Simulation summary

Task: estimate the r²SCAN+rVV10 result for AlMe3 adsorbed on α-cristobalite SiO2(101) with 4.9 Cl per nm² (undissociated, 0.61 molecules/nm²) (remark: at best metastable, as a reacted form is lower in r2SCAN+rVV10).
Answer: surface deformation energy 0.05 eV, adsorbate deformation energy 0.02 eV, interaction energy of the deformed adsorbate and surface -0.48 eV and change in nonlocal dispersion energy on adsorption -0.29 eV